Simulation summary

DFT (PBEsol) run on HfZr3O8 (C222), Nb_Zr defect (site 1 of 2), 1 in 12 (remark: doubtful: the moment doesn't fit the electron count, so bands are partly filled on this k-mesh) finished: net spin moment of the cell = 0.778 μB, largest spin moment on one atom = 0.371 μB
PET-MAD-S 1.6 (machine-learned potential) run on InAl3P2Sb2 (R3m) finished: lowest optical phonon at the zone centre (negative if imaginary) = 38.86 cm⁻¹
r2SCAN meta-GGA run on Hf4ZrCo5(101) surface (P4/mmm), 9.2 Å film finished: density of states within about 0.2 eV of the Fermi level = 0.520 states/eV per atom, spin polarisation near the Fermi level = 30.72 %, largest spin moment on one atom = 1.448 μB
r2SCAN+rVV10 run on SnGeAs4Te8 (C2/m) finished: volume = 28.5 Å³/atom
PET-OMat-S (machine-learned potential) run on HgZn4S4Se (Imm2) finished: formation energy = -0.65 eV/atom
r2SCAN meta-GGA run on Hf2ZrFe4Ge4 (C2/m), neutral Zr_Hf defect, 33-atom cell, from the pure elements (remark: doubtful: the cells may differ in a second way, such as a distortion that only some of them made, so their differences needn't come from the stated change) finished: formation energy = -0.44 eV
r2SCAN meta-GGA run on SrCa3AgPd3 (Pmm2) finished: volume = 23.5 Å³/atom
DFT (PBEsol) run on Rb2CoSe2 (Ibam), Mn_Co defect, 1 in 6 (remark: not the ground state) finished: density of states within about 0.4 eV of the Fermi level = 0.591 states/eV per atom, spin polarisation near the Fermi level = -55.46 %, net spin moment of the cell = 19.97 μB, largest spin moment on one atom = 4.096 μB
MS-B86bl run on SrFeRhAs2 (I-4m2), neutral As_Fe defect, 25-atom cell, from the pure elements (remark: doubtful: it includes the strain energy of another functional's geometry) finished: formation energy = 1.24 eV
r2SCAN meta-GGA run on HfZrS2Te2, Bi substituting for Te (next to 2 Hf and 1 Zr) in a sheet, 25% Bi finished: work function = 5.32 eV
r2SCAN meta-GGA run on Ca2AuCu3Ge4 (P-4m2), Pt_Au defect, 1 in 4 finished: substitution energy = -0.95 eV
WC run on SnPtS2Te2 (Imm2) finished: density of states within about 0.4 eV of the Fermi level = 0.249 states/eV per atom